First-principles data

DFT (PBEsol) gives Li substituting for Mn in L12 MnPt3 [Pm-3m] (1 in 8) a substitution energy of -0.34 eV.
vdW-DF-C09 gives a neutral Pb-on-Zr antisite (5-fold site) in Zr5Pb3 [P63/mcm] (32-atom cell, Pb-rich) (remark: doubtful: it includes the strain energy of another functional's geometry) a defect formation energy of 1.19 eV.
hybrid DFT (HSE06) predicts that the CdSnGe2O6 (001) surface [C2/c] (10.5 Å thick layer) has a theoretical smallest direct gap of 2.698 eV.
r2SCAN+D3(BJ) gives CdZn2S2Te [P3m1] a volume of 24.0 Å³/atom.
DFT (r2SCAN) predicts that the HfCrAl4 (001) surface [Pmma] (6.6 Å thick layer) has a net moment of 0.50 μB/atom.
DFT (r2SCAN) gives NpSbTe [P4/nmm] (remark: doubtful: the run may have ended in a false, metastable or unconverged electronic or spin state) a density of states within about 0.4 eV of the Fermi level of 0.571 states/eV per atom, a spin polarisation near the Fermi level of 65.92 % and a largest spin moment on one atom of 3.824 μB.
DFT (r2SCAN) predicts that tellurium-site phosphorus in beta-TeO3 (substituted fraction x = 1/8) has a lattice constant a of 4.875 Å, a lattice constant c of 12.90 Å, a mean distance from the doped site to its 6 nearest neighbours of 1.730 Å and a change in volume per atom of -3.654 %.
DFT (r2SCAN) predicts that the LaPdMnGe2 (100) surface [I-4m2] (4.2 Å thick layer) has a density of states within about 0.2 eV of the Fermi level of 0.489 states/eV per atom, a spin polarisation near the Fermi level of 47.17 % and a largest spin moment on one atom of 3.898 μB.
r2SCAN+SOC gives calcium-site barium in CaTi2O4 [Cmcm] (substituted fraction x = 1/6) a density of states within about 0.4 eV of the Fermi level of 0.405 states/eV per atom.
hybrid DFT (HSE06) gives oxygen-site chlorine (3-fold site) in SrTi2Nb2O6 [Cmmm] (substituted fraction x = 1/18) a theoretical gap between filled and empty levels of 0.000 eV.
DFT (PBEsol) predicts that Hf2ZrCN2 [C2/m] has a density of states within about 0.4 eV of the Fermi level of 0.255 states/eV per atom.
DFT (PBEsol) predicts that Zn3SeTe2 [P6_3mc] has a volume of 26.1 Å³/atom.
MACE-MPA-0 (machine-learned potential) predicts that hafnium-site niobium in Hf4RuRh3 [I4/mmm] (substituted fraction x = 1/16) has a substitution energy of 1.36 eV.
rVV10 gives a 2D sheet of Ge3Te4 [R-3m] (1L) (remark: doubtful) a cleavage energy of 0.48 J/m2.
SG4 predicts that a neutral Sn vacancy (site 2 of 2) in TaSn3S8 [P-3m1] (36-atom cell, from the pure elements) (remark: doubtful: it includes the strain energy of another functional's geometry) has a defect formation energy of 6.43 eV.
optB88-vdW gives a neutral tellurium vacancy in Cu2Te [C2/m] (24-atom host supercell, Te-rich regime) (remark: doubtful: it includes the strain energy of another functional's geometry) a defect formation energy of 1.35 eV.
r2SCAN+D3(BJ) predicts that vanadium-site bismuth in SrVO3 [P2_1/m] (substituted fraction x = 1/6) (remark: doubtful: it includes the strain energy of another functional's geometry) has a substitution energy of 5.13 eV.
DFT (r2SCAN) predicts that a neutral cesium vacancy (site 2 of 3) in Cs3RbTe2 [P-4m2] (supercell size: 24 atoms, reference: pure elements) has a defect formation energy of 2.82 eV.
PET-OMat-S (machine-learned potential) gives a neutral copper vacancy in MnPdCu4 [F-43m] (supercell size: 24 atoms, reference: pure elements) a defect formation energy of 0.71 eV.
hybrid DFT (HSE06) predicts that a neutral sulfur-on-manganese antisite in Mn2SCl2 [C2/m] (supercell size: 30 atoms, reference: pure elements) (remark: doubtful: it includes the strain energy of another functional's geometry) has a defect formation energy of 5.67 eV.
hybrid DFT (HSE06) gives BaAu2Sn [P6_3/mmc] a bulk modulus of 49 GPa.
BEEF-vdW gives the LaAu2In (11-20) surface [P6_3/mmc] (12.0 Å thick layer) a density of states within about 0.2 eV of the Fermi level of 0.741 states/eV per atom.
hybrid DFT (HSE06) gives WNiAl [Cmmm] a density of states within about 0.2 eV of the Fermi level of 0.399 states/eV per atom.
rVV10 predicts that Li5Tl2 [R-3m] has a density of states within about 0.4 eV of the Fermi level of 0.351 states/eV per atom.